DFT results

formula, symmetry, theory, excess enthalpy over a mechanical mixture of P-6m2 TiN and P-6m2 HfN [meV atom⁻¹]
rhombohedral Hf2N3Ti, R32, SevenNet-0 (machine-learned potential), -10.80